Computed values

We ran r²SCAN on ordered Hg$_{0.25}$Zn$_{0.75}$S in No. 156 ((0001) in-plane biaxial strain of -2%) and found that its strain component in the direction normal to (0001) is 1.355 %.